When Ho₃Fe₄Ge₄ (#71) is calculated with DFT (PBE), the volume is 17.1 Å³ per atom.

We ran SevenNet-0 (machine-learned potential) on Hf₂ZrTiN₄ (#160) (under uniaxial strain of +0.5% in the [112̄0] direction) and found that its energy relative to the unstrained cell is 0.195 meV/atom and its uniaxial stress, positive in tension is 1.131 GPa.

When Rb₂TaNbO₆ (#25) (at a pressure of 5 GPa) is calculated with CHGNet 0.3.0 (machine-learned potential), the volume is 13.4 Å³ per atom.

When antifluorite Mg₂Sn (#225) (at a pressure of 2 GPa) is calculated with DFT (r2SCAN), the melting point is 1100 K. Experimentally, Mg2Sn (cubic, Fm-3m) at ambient pressure has a melting point of 778 °C.

When Al2PAs (P-4m2) (on the lattice of Ga2PAs) is calculated with DFT (PBE), the bulk modulus is 74 GPa.

When Pb₂Se₂VO₈Cl (#4) ([010], [100] shear strain component = +1.5%) is calculated with DFT (r2SCAN) (remark: doubtful), the electron effective mass is 1.92 electron masses.

We ran DFT (PBEsol) on auricupride (AuCu₃) and found that its lowest optical phonon at the zone centre (negative if imaginary) is 125.5 cm⁻¹.

When Ge4S2SeTe (Cm) is calculated with HSE06@PBE, the computed band gap is 0.55 eV.

When Mg5Zn2O7 (C2/m) (+3% uniaxial strain along [010]) is calculated with DFT (r2SCAN), the lattice constant a is 9.383 Å, the lattice constant b is 4.347 Å, the lattice constant c is 6.621 Å, the density is 4.524 g/cm³, the mean distance to the nearest neighbour is 2.085 Å and the shortest distance from O to its first shell of neighbours is 2.079 Å.

We ran DFT (PBE) on NaGa₄ (#139) (biaxially strained by -3.6% in the (001) plane) (remark: without LO-TO splitting) and found that its highest zone-center phonon is 236 cm⁻¹.

We ran r2SCAN+rVV10 on HfSi₅C₆ (#156) and found that its hole mass (harmonic mean over directions) is 0.746 m_e.

When SnGe₂O₆ (#21) is calculated with DFT-LDA (remark: doubtful), the hole mass (harmonic mean over directions) is 3.590 m_e.